First-principles data

Within r2SCAN+rVV10, one NH3 molecule in low-k organosilicate glass (SiCOH) with a 2:3 CH3:Si ratio (Si27C18O45H54 supercell) (transition-state geometry, bottleneck of one simulation cell, centered 1.74 Å from the nearest atom of the unperturbed host, shortest guest–host contact 2.08 Å (H···H)) (remark: the glass is a bond-switching model; a lower path may be missing; the top is approximate, as no saddle converged) is found to have a net Bader charge on the molecule of 0.00 e, a greatest distance between bonded atoms of the molecule of 1.021 Å, a largest atomic displacement u_max (glass atoms only) of 1.14 Å and an energy cost of deforming the glass of 0.27 eV.
One NH3 molecule in amorphous SiO2 of low density (at one cell's bottleneck, in a ring of 9 Si and 9 O atoms, centred 2.26 Å from the nearest atom of the undisturbed glass, closest contact H to O 2.16 Å, at the transition state) was studied in r2SCAN+rVV10 (remark: the glass is a bond-switching model; a lower path may be missing), where its net Bader charge on the molecule equals 0.01 e, its greatest distance between bonded atoms of the molecule equals 1.017 Å, its largest atomic displacement u_max (glass atoms only) equals 0.31 Å and its energy cost of deforming the glass equals 0.33 eV.